Simulation summary

Crystal	Functional	Remark	Result
amorphous La0.6Nb0.4O1.9 deposited on GaN	r2SCAN with hybrid band edges	a learned potential made the glass; this method failed a lab check: barrier for electrons	CBO (insulator relative to the semiconductor) 1.429 eV
P63/mmc BaNiO3(10-10) on R-3m Sr3P2O8(0001)	r2SCAN+rVV10 with HSE06 band edges	-	valence band offset Ev(film) − Ev(substrate) -0.03 eV; conduction band offset Ec(film) − Ec(substrate) -4.37 eV
amorphous Ta0.9La0.1O2.4 on Si	dielectric-dependent PBE0	a learned potential made the glass; this method failed its lab check	computed insulator band gap 5.573 eV
LaScO3/LaAl0.25Sc0.75O3 on LaAl0.25Sc0.75O3(001)	a dielectric-dependent hybrid + SOC	this method failed a lab check: barrier for electrons	conduction band offset Ec(second layer) − Ec(first layer) 0.102 eV
Aea2 Si2CN4(100) on R-3m AgInO2(01-12)	r2SCAN+rVV10	-	interfacial work of separation 1.32 J m-2; shortest interfacial contact distance 1.66 angstrom; interfacial dipole 0.81 eV
YF3 (010) with a La (111) overlayer	r2SCAN+rVV10	this method failed a lab check: a work of adhesion's change between two substrates	interfacial work of separation 0.71 J m-2; interfacial work of adhesion (bounded above by 2γ of the metal) 0.71 J m-2; equilibrium contact angle 99 deg
R-3m B13C2(01-12) on P4/mmm MnIr(112)	r2SCAN+rVV10	-	interfacial work of separation 4.99 J m-2; shortest interfacial contact distance 2.03 angstrom; Φ(film) − Φ(substrate) 0.83 eV
Fm-3m Pt(111) on P63/mmc Er(0001)	r2SCAN+rVV10	-	interfacial work of separation 5.48 J m-2; shortest interfacial contact distance 2.62 angstrom; Φ(film) − Φ(substrate) 2.35 eV
MgGeP2 (101)/AgAlSe2 (101) heterojunction, lattice match 4	r2SCAN+rVV10 with dielectric-dependent hybrid r2SCAN band edges	this method missed its lab check	valence band offset Ev(film) − Ev(substrate) 0.19 eV; conduction band offset Ec(film) − Ec(substrate) -0.33 eV
PbTi0.5Hf0.5O3/LaSc0.5Al0.5O3 heterojunction, pseudomorphic on PbTi0.5Hf0.5O3(001)	a dielectric-dependent hybrid + SOC	-	valence band offset Ev(first layer) − Ev(second layer) 1.003 eV; computed band gap of the first layer 3.279 eV; computed band gap of the second layer 6.211 eV
Ti2O3 (01-12)/ZnSnF6 (01-12) stack	r2SCAN+rVV10 with HSE06 band edges	this method failed a lab check: a barrier's change between two metals on one substrate	electron barrier height 1.34 eV; hole barrier height 4.99 eV
ZnGeAs2 (110) deposited on Ga2AsP (100) [zincblende (110)]	r2SCAN+rVV10	-	interfacial work of separation 1.84 J m-2; shortest interfacial contact distance 2.32 angstrom; interfacial dipole -0.01 eV
La-terminated La2SiO5 (010) with an Ag (001) overlayer	r2SCAN+rVV10 with HSE06 band edges	-	electron barrier height 2.76 eV
AlB2-type YSi2 (11-20) deposited on CuGaO2 (01-12)	r2SCAN+rVV10	-	shortest interfacial contact distance 1.89 angstrom; interfacial dipole -0.12 eV
In2Se3-oct on SiH	r2SCAN+rVV10 with HSE06 band edges	unreliable, as it has next to no gap	conduction band offset Ec(top layer) − Ec(bottom layer) -2.582 eV
6H-SiC (0001) covered by YIn3	r2SCAN with HSE06 band edges	this method failed its lab check	electron barrier height 0.94 eV; hole barrier height 1.97 eV